Computed values

Q: What does DFT (r2SCAN) give for an O atom (bonded to 1 Ga and 2 Zn; 3.10 Å from the defect) at an O vacancy (charge +2; the missing O was bonded to 3 Ga; nearest metals Ga at 2.0 Å, Ga at 2.5 Å, Ga at 3.1 Å, Ga at 3.5 Å and Ga at 3.5 Å) in amorphous Ga-Zn-O with Ga:Zn = 2:1 (remark: not checked against measurements; a learned potential made the glass; without the cell's charged background, about 0.2 eV higher per unit of positive charge; with the core hole its sign may differ)?
A: The initial-state ΔBE(O 1s) vs. the O mean in the defect-free film is -0.59 eV and the ΔEB(O 1s, initial state) with respect to the same site in the defect-free cell is -0.06 eV.

Q: What does DFT (r2SCAN) give for an O atom (bonded to 3 In; to 4 In without the defect; 2.68 Å from the defect) at an O vacancy (charge 0; the missing O was bonded to 4 In; nearest metals In at 1.7 Å, In at 2.2 Å, In at 2.4 Å, In at 2.8 Å and In at 3.3 Å) in amorphous In-Ga-O with In:Ga = 3:1 (remark: not checked against measurements; a learned potential made the glass; it may ionize in a larger cell; with the core hole its sign may differ)?
A: The initial-state ΔBE(O 1s) vs. the O mean in the defect-free film is -0.37 eV and the ΔEB(O 1s, initial state) with respect to the same site in the defect-free cell is 0.09 eV.

Task: estimate the DFT (r2SCAN) result for an O atom (bonded to 2 In and 1 Zn; 3.69 Å from the defect) at an O vacancy (charge 0; the missing O was bonded to 3 In; nearest metals In at 1.6 Å, In at 2.0 Å, In at 2.1 Å, Zn at 3.6 Å and Zn at 3.6 Å) in amorphous In-Zn-O with In:Zn = 2:1 (remark: not checked against measurements; a learned potential made the glass; with the core hole its sign may differ).
Answer: initial-state ΔBE(O 1s) vs. the O mean in the defect-free film -0.38 eV and ΔEB(O 1s, initial state) with respect to the same site in the defect-free cell 0.06 eV

Q: What does DFT (r2SCAN) give for an O atom (bonded to 3 In and 1 Zn; 2.88 Å from the defect) at an O vacancy (charge 0; the missing O was bonded to 1 In, 1 Ga and 1 Zn; nearest metals Ga at 1.4 Å, Zn at 1.6 Å, In at 2.1 Å, Zn at 3.3 Å and Zn at 3.4 Å) in amorphous multicomponent oxide with In, Ga and Zn cations in a mole ratio of 5:1:3 (remark: not checked against measurements; a learned potential made the glass; with the core hole its sign may differ)?
A: The initial-state ΔBE(O 1s) vs. the O mean in the defect-free film is 0.15 eV and the ΔEB(O 1s, initial state) with respect to the same site in the defect-free cell is 0.13 eV.

Q: What does DFT (r2SCAN) give for an O atom (bonded to 3 Zn; to 4 Zn without the defect; 2.44 Å from the defect) at an O vacancy (charge 0; the missing O was bonded to 4 Zn; nearest metals Zn at 1.6 Å, Zn at 1.8 Å, Zn at 1.8 Å, Zn at 2.2 Å and Zn at 2.7 Å) in amorphous In-Zn-O with In:Zn = 1:5 (remark: not checked against measurements; a learned potential made the glass; it may ionize in a larger cell; with the core hole its sign may differ)?
A: The initial-state ΔBE(O 1s) vs. the O mean in the defect-free film is -0.01 eV and the ΔEB(O 1s, initial state) with respect to the same site in the defect-free cell is -0.01 eV.

Q: What does DFT (r2SCAN) give for an O atom (bonded to 2 In and 1 Ga; 2.85 Å from the defect) at an O vacancy holding one H (charge +1; as H on metal; the missing O was bonded to 1 In, 1 Ga and 2 Zn; nearest metals Ga at 1.9 Å, Zn at 2.3 Å, In at 2.5 Å, Zn at 2.6 Å and Ga at 3.2 Å) in amorphous multicomponent oxide with In, Ga and Zn cations in a mole ratio of 3:2:1 (remark: not checked against measurements; a learned potential made the glass; includes a lasting rearrangement of the glass; without the cell's charged background, about 0.2 eV higher per unit of positive charge; with the core hole its sign may differ)?
A: The initial-state ΔBE(O 1s) vs. the O mean in the defect-free film is -0.28 eV and the ΔEB(O 1s, initial state) with respect to the same site in the defect-free cell is 0.20 eV.

Q: What does DFT (r2SCAN) give for an O atom (of a hydroxyl; neighbours Zn at 1.96 Å (which has 4 O), Zn at 2.01 Å (4 O), In at 2.28 Å (6 O); H at 0.981 Å; 0.98 Å from the defect) at interstitial H (charge +1; as a hydroxyl; nearest metals Zn at 2.5 Å, Zn at 2.5 Å, Ga at 2.5 Å, In at 2.7 Å and In at 3.2 Å) in amorphous multicomponent oxide with In, Ga and Zn cations in a mole ratio of 2:1:2 (remark: not checked against measurements; a learned potential made the glass; without the cell's charged background, about 0.2 eV higher per unit of positive charge; with the core hole its sign may differ)?
A: The initial-state ΔBE(O 1s) vs. the O mean in the defect-free film is 1.10 eV and the ΔEB(O 1s, initial state) with respect to the same site in the defect-free cell is 1.84 eV.

Task: estimate the DFT (r2SCAN) result for an O atom (neighbours Ga at 1.83 Å (which has 4 O), Zn at 1.89 Å (3 O), In at 2.11 Å (5 O); 3.67 Å from the defect) at an O vacancy (charge +2; the missing O was bonded to 1 In and 2 Zn; nearest metals Zn at 2.0 Å, Zn at 2.4 Å, In at 2.7 Å, Ga at 3.1 Å and Ga at 3.5 Å) in amorphous multicomponent oxide with In, Ga and Zn cations in a mole ratio of 1:1:2 (remark: not checked against measurements; a learned potential made the glass; without the cell's charged background, about 0.2 eV higher per unit of positive charge; with the core hole its sign may differ).
Answer: initial-state ΔBE(O 1s) vs. the O mean in the defect-free film 0.28 eV and ΔEB(O 1s, initial state) with respect to the same site in the defect-free cell -0.61 eV

Task: estimate the DFT (r2SCAN) result for an O atom (bonded to 4 In; 3.13 Å from the defect) at an O vacancy (charge 0; the missing O was bonded to 3 In; nearest metals In at 2.0 Å, In at 2.3 Å, In at 2.6 Å, Zn at 3.2 Å and Zn at 3.3 Å) in amorphous In-Zn-O with In:Zn = 1:1 (remark: not checked against measurements; a learned potential made the glass; it may ionize in a larger cell; with the core hole its sign may differ).
Answer: initial-state ΔBE(O 1s) vs. the O mean in the defect-free film -0.06 eV and ΔEB(O 1s, initial state) with respect to the same site in the defect-free cell 0.09 eV

Q: What does DFT (r2SCAN) give for an O atom (bonded to 3 Ga; to 2 Ga without the defect; 3.98 Å from the defect) at interstitial H (charge +1; as a hydroxyl; nearest metals Ga at 2.5 Å, Ga at 2.6 Å, In at 2.8 Å, Ga at 2.8 Å and Ga at 2.8 Å) in amorphous In-Ga oxide (In:Ga = 1:5) (remark: not checked against measurements; a learned potential made the glass; includes a lasting rearrangement of the glass; without the cell's charged background, about 0.2 eV higher per unit of positive charge; with the core hole its sign may differ)?
A: The initial-state ΔBE(O 1s) vs. the O mean in the defect-free film is 0.05 eV and the ΔEB(O 1s, initial state) with respect to the same site in the defect-free cell is 0.24 eV.

Task: estimate the DFT (r2SCAN) result for an O atom (bonded to 4 In; 2.91 Å from the defect) at interstitial H (charge +1; as a hydroxyl; nearest metals Zn at 2.4 Å, Zn at 2.4 Å, In at 2.5 Å, In at 2.6 Å and In at 2.7 Å) in amorphous multicomponent oxide with In, Ga and Zn cations in a mole ratio of 2:1:3 (remark: not checked against measurements; a learned potential made the glass; without the cell's charged background, about 0.2 eV higher per unit of positive charge; with the core hole its sign may differ).
Answer: initial-state ΔBE(O 1s) vs. the O mean in the defect-free film -0.31 eV and ΔEB(O 1s, initial state) with respect to the same site in the defect-free cell 0.08 eV

Q: What does DFT (r2SCAN) give for an O atom (bonded to 2 Ga and 1 Zn; 3.81 Å from the defect) at interstitial H (charge -1; as a hydroxyl; nearest metals Ga at 2.5 Å, Zn at 2.6 Å, Zn at 2.7 Å, Ga at 2.7 Å and Ga at 3.6 Å) in amorphous Ga-Zn-O with Ga:Zn = 1:1 (remark: not checked against measurements; a learned potential made the glass; metals trap two of the electrons; includes a lasting rearrangement of the glass; without the cell's charged background, about 0.2 eV higher per unit of positive charge; with the core hole its sign may differ)?
A: The initial-state ΔBE(O 1s) vs. the O mean in the defect-free film is -0.28 eV and the ΔEB(O 1s, initial state) with respect to the same site in the defect-free cell is -0.46 eV.

Task: estimate the DFT (r2SCAN) result for an O atom (bonded to 3 Ga; 2.95 Å from the defect) at interstitial H (charge +1; as a hydroxyl; nearest metals Ga at 2.4 Å, Ga at 2.4 Å, Ga at 2.6 Å, Ga at 2.7 Å and Ga at 3.4 Å) in amorphous Ga2O3 (remark: not checked against measurements; a learned potential made the glass; without the cell's charged background, about 0.2 eV higher per unit of positive charge; with the core hole its sign may differ).
Answer: initial-state ΔBE(O 1s) vs. the O mean in the defect-free film 0.33 eV and ΔEB(O 1s, initial state) with respect to the same site in the defect-free cell 0.13 eV

Q: What does DFT (r2SCAN) give for an O atom (bonded to 1 In and 3 Zn; 3.49 Å from the defect) at an O vacancy (charge 0; the missing O was bonded to 1 In and 3 Zn; nearest metals Zn at 1.8 Å, Zn at 1.9 Å, In at 2.2 Å, Zn at 2.8 Å and Zn at 3.4 Å) in amorphous In-Zn-O with In:Zn = 1:3 (remark: not checked against measurements; a learned potential made the glass; with the core hole its sign may differ)?
A: The initial-state ΔBE(O 1s) vs. the O mean in the defect-free film is 0.24 eV and the ΔEB(O 1s, initial state) with respect to the same site in the defect-free cell is 0.02 eV.

Q: What does DFT (r2SCAN) give for an O atom (bonded to 1 Ga and 3 Zn; 2.11 Å from the defect) at interstitial H (charge -1; as a hydroxyl; nearest metals Zn at 2.3 Å, Zn at 2.3 Å, Zn at 2.4 Å, Zn at 2.4 Å and Zn at 2.5 Å) in amorphous Ga-Zn-O with Ga:Zn = 1:5 (remark: not checked against measurements; a learned potential made the glass; it may ionize in a larger cell; metals trap two of the electrons, and in HSE06 such forms are almost never as stable as charge +1; includes a lasting rearrangement of the glass; without the cell's charged background, about 0.2 eV higher per unit of positive charge; with the core hole its sign may differ)?
A: The initial-state ΔBE(O 1s) vs. the O mean in the defect-free film is -0.60 eV and the ΔEB(O 1s, initial state) with respect to the same site in the defect-free cell is -0.55 eV.

Q: What does DFT (r2SCAN) give for an O atom (bonded to 1 In and 2 Ga; 3.50 Å from the defect) at an O vacancy (charge +2; the missing O was bonded to 3 Ga; nearest metals Ga at 2.1 Å, Ga at 2.4 Å, Ga at 2.5 Å, In at 3.2 Å and Ga at 3.3 Å) in amorphous In-Ga-O with In:Ga = 1:2 (remark: not checked against measurements; a learned potential made the glass; without the cell's charged background, about 0.2 eV higher per unit of positive charge; with the core hole its sign may differ)?
A: The initial-state ΔBE(O 1s) vs. the O mean in the defect-free film is 0.23 eV and the ΔEB(O 1s, initial state) with respect to the same site in the defect-free cell is -0.06 eV.

Q: What does DFT (r2SCAN) give for an O atom (bonded to 3 In; 2.70 Å from the defect) at interstitial H (charge +1; as a hydroxyl; nearest metals In at 2.6 Å, In at 2.8 Å, In at 2.9 Å, In at 2.9 Å and In at 3.1 Å) in amorphous In-Zn-O with In:Zn = 5:1 (remark: not checked against measurements; a learned potential made the glass; without the cell's charged background, about 0.2 eV higher per unit of positive charge; with the core hole its sign may differ)?
A: The initial-state ΔBE(O 1s) vs. the O mean in the defect-free film is 0.33 eV and the ΔEB(O 1s, initial state) with respect to the same site in the defect-free cell is 0.15 eV.

Q: What does DFT (r2SCAN) give for an O atom (bonded to 2 In, 1 Ga and 1 Zn; 2.84 Å from the defect) at an O vacancy holding one H (charge +1; as H on metal; the missing O was bonded to 2 In, 1 Ga and 1 Zn; nearest metals Ga at 2.1 Å, In at 2.2 Å, Zn at 2.3 Å, In at 2.9 Å and Ga at 3.5 Å) in amorphous multicomponent oxide with In, Ga and Zn cations in a mole ratio of 2:3:1 (remark: not checked against measurements; a learned potential made the glass; without the cell's charged background, about 0.2 eV higher per unit of positive charge; with the core hole its sign may differ)?
A: The initial-state ΔBE(O 1s) vs. the O mean in the defect-free film is 0.40 eV and the ΔEB(O 1s, initial state) with respect to the same site in the defect-free cell is 0.21 eV.

Task: estimate the DFT (r2SCAN) result for an O atom (bonded to 3 Ga; 3.02 Å from the defect) at an O vacancy holding one H (charge -1; as H on metal; the missing O was bonded to 3 Ga; nearest metals Ga at 1.7 Å, Ga at 1.7 Å, Ga at 1.7 Å, Ga at 3.5 Å and Ga at 3.7 Å) in amorphous multicomponent oxide with In, Ga and Zn cations in a mole ratio of 1:4:1 (remark: not checked against measurements; a learned potential made the glass; metals trap two of the electrons, and in HSE06 such forms are almost never as stable as charge +1; without the cell's charged background, about 0.2 eV higher per unit of positive charge; with the core hole its sign may differ).
Answer: initial-state ΔBE(O 1s) vs. the O mean in the defect-free film -0.52 eV and ΔEB(O 1s, initial state) with respect to the same site in the defect-free cell -0.02 eV

Task: estimate the DFT (r2SCAN) result for an O atom (bonded to 2 In and 1 Ga; 3.25 Å from the defect) at interstitial H (charge +1; as a hydroxyl; nearest metals Ga at 2.5 Å, In at 2.6 Å, In at 2.9 Å, Ga at 3.1 Å and Ga at 3.2 Å) in amorphous In-Ga-O with In:Ga = 1:1 (remark: not checked against measurements; a learned potential made the glass; without the cell's charged background, about 0.2 eV higher per unit of positive charge; with the core hole its sign may differ).
Answer: initial-state ΔBE(O 1s) vs. the O mean in the defect-free film 0.29 eV and ΔEB(O 1s, initial state) with respect to the same site in the defect-free cell 0.01 eV

Q: What does DFT (r2SCAN) give for an O atom (bonded to 4 In; 3.87 Å from the defect) at interstitial H (charge +1; as a hydroxyl; nearest metals In at 2.5 Å, In at 2.6 Å, In at 2.8 Å, Ga at 2.8 Å and In at 3.1 Å) in amorphous In-Ga-O with In:Ga = 2:1 (remark: not checked against measurements; a learned potential made the glass; without the cell's charged background, about 0.2 eV higher per unit of positive charge; with the core hole its sign may differ)?
A: The initial-state ΔBE(O 1s) vs. the O mean in the defect-free film is 0.07 eV and the ΔEB(O 1s, initial state) with respect to the same site in the defect-free cell is 0.13 eV.

Task: estimate the DFT (r2SCAN) result for an O atom (bonded to 2 In and 2 Zn; 3.35 Å from the defect) at an O vacancy (charge 0; the missing O was bonded to 2 In and 1 Zn; nearest metals In at 1.6 Å, Zn at 1.6 Å, In at 2.1 Å, Zn at 2.9 Å and Zn at 3.2 Å) in amorphous In-Zn-O with In:Zn = 1:2 (remark: not checked against measurements; a learned potential made the glass; with the core hole its sign may differ).
Answer: initial-state ΔBE(O 1s) vs. the O mean in the defect-free film -0.07 eV and ΔEB(O 1s, initial state) with respect to the same site in the defect-free cell -0.01 eV

Q: What does DFT (r2SCAN) give for an O atom (bonded to 2 Ga and 1 Zn; 3.45 Å from the defect) at interstitial H (charge +1; as a hydroxyl; nearest metals Ga at 2.5 Å, Ga at 2.6 Å, Ga at 3.1 Å, Ga at 3.4 Å and Ga at 3.5 Å) in amorphous Ga-Zn oxide (Ga:Zn = 5:1) (remark: not checked against measurements; a learned potential made the glass; without the cell's charged background, about 0.2 eV higher per unit of positive charge; with the core hole its sign may differ)?
A: The initial-state ΔBE(O 1s) vs. the O mean in the defect-free film is -0.05 eV and the ΔEB(O 1s, initial state) with respect to the same site in the defect-free cell is 0.07 eV.

Task: estimate the DFT (r2SCAN) result for an O atom (of a hydroxyl; neighbours In at 2.17 Å (which has 5 O), In at 2.37 Å (6 O), In at 2.55 Å (6 O); H at 0.993 Å; 0.99 Å from the defect) at interstitial H (charge +1; as a hydroxyl; nearest metals In at 2.4 Å, Zn at 2.6 Å, In at 2.6 Å, In at 2.9 Å and Ga at 3.0 Å) in amorphous multicomponent oxide with In, Ga and Zn cations in a mole ratio of 3:1:1 (remark: not checked against measurements; a learned potential made the glass; without the cell's charged background, about 0.2 eV higher per unit of positive charge; with the core hole its sign may differ).
Answer: initial-state ΔBE(O 1s) vs. the O mean in the defect-free film 0.74 eV and ΔEB(O 1s, initial state) with respect to the same site in the defect-free cell 0.86 eV